Computed values

compound, method, trap depth E_t for the first electron [eV], photoionization energy of the first trapped electron [eV], effective Hubbard U of the defect [eV], binding energy E_bind [eV]
defect complex of a threefold-coordinated vacancy with adjacent tantalum and lanthanum impurities in HfO2 at Δμ(O) = −1 eV, "VASP (PBEsol, Makov-Payne)", 1.46, 2.56, 0.323, 1.07